DFT results

With transition-state theory on optB88-vdW//r²SCAN+rVV10, we obtain for bis(ethylbenzene)molybdenum adsorbed on a full inhibitor layer of acetylacetone (enol) (bound by Hacac + OH* → C5H7O2* + H2O; 3.6 per nm²), less one molecule per cell, on OH-terminated amorphous Al₂O₃ (7.2 OH nm⁻²) (supercell area 1.11 nm², p_gas = 10 Pa) (remark: not checked against measurements; crowded by its periodic images; one patch of a glass that a learned potential made; the slab has a lower form; with estimated vibrations) a log10 of the equilibrium site occupancy (fraction of sites) by the intact molecule at 250 °C, neglecting reactions of -5.8. With transition-state theory on HSE06-D3(BJ)//r²SCAN+rVV10, we obtain for H2 adsorbed on amorphous MoO3 with 4.1 OH per nm² (a model of molybdenum's native oxide), carrying the product of O-H* + MoO2Cl2 → O-MoO2Cl* + HCl (supercell area 1.46 nm², p_gas = 10 Pa) (remark: not checked against measurements; one patch of a glass that a learned potential made; the precursor's own reaction is doubtful) a log10 of the equilibrium site occupancy (fraction of sites) by the intact molecule at 250 °C, neglecting reactions of -6.9. With transition-state theory on r²SCAN+rVV10, we obtain for HfI4 adsorbed on a full inhibitor layer of bis(dimethylamino)dimethylsilane (bound by SiMe2(NMe2)2 + H* → SiC4H12N* + C2H7N; 1.7 per nm²) on OH-terminated amorphous HfO₂ (6.7 OH nm⁻²) (supercell area 1.19 nm², p_gas = 10 Pa) (remark: not checked against measurements; one patch of a glass that a learned potential made; with estimated vibrations) a log10 of the equilibrium site occupancy (fraction of sites) by the intact molecule at 250 °C, neglecting reactions of -9.1. With transition-state theory on optB88-vdW//r²SCAN+rVV10, we obtain for Mo(CO)6 adsorbed on a full inhibitor layer of methanethiol (bound by MeSH → CH3S* + ½ H2; 8.1 per nm²) on bare W(110) (1.48 nm² cell, gas at 10 Pa) (remark: not checked against measurements; with estimated vibrations) a log10 of the equilibrium site occupancy (fraction of sites) by the intact molecule at 250 °C, neglecting reactions of -8.4. Calculations on tetrakis(ethylmethylamido)hafnium adsorbed on a full inhibitor layer of 3-hexyne (bound by hexyne → C6H9* + ½ H2; 3.2 per nm²), less one molecule per cell, on clean Ru(0001) (supercell area 1.57 nm², p_gas = 10 Pa) with transition-state theory on r²SCAN+rVV10 (remark: not checked against measurements; with estimated vibrations) yield a log10 of the equilibrium site occupancy (fraction of sites) by the intact molecule at 250 °C, neglecting reactions of -10.1. Calculations on RuO4 adsorbed on Cu₂O(100) with bridging OH at an areal density of 5.6/nm², standing in for copper's native oxide (supercell area 1.43 nm², p_gas = 10 Pa) with transition-state theory on rev-vdW-DF2//r²SCAN+rVV10 (remark: not checked against measurements; an electron probably moves on adsorption; its electronic state is in doubt) yield a log10 of the equilibrium site occupancy (fraction of sites) by the intact molecule at 250 °C, neglecting reactions of 0.0. With transition-state theory on r²SCAN+rVV10, we obtain for HfCl4 adsorbed on a full inhibitor layer of aniline (bound by aniline → aniline*; 1.8 per nm²), less one molecule per cell, on clean Pt(111) (supercell area 1.67 nm², p_gas = 10 Pa) (remark: not checked against measurements; with estimated vibrations) a log10 of the equilibrium site occupancy (fraction of sites) by the intact molecule at 250 °C, neglecting reactions of 0.0. Calculations on bis(ethylcyclopentadienyl)ruthenium adsorbed on a full inhibitor layer of butyltrihydroxysilane (bound by Si(nBu)(OH)3 → SiC4H11O3* + ½ H2; 5.6 per nm²), less one molecule per cell, on TiN (100), bare (supercell area 1.78 nm², p_gas = 10 Pa) with transition-state theory on optB88-vdW//r²SCAN+rVV10 (remark: not checked against measurements; with estimated vibrations) yield a log10 of the equilibrium site occupancy (fraction of sites) by the intact molecule at 250 °C, neglecting reactions of -6.9.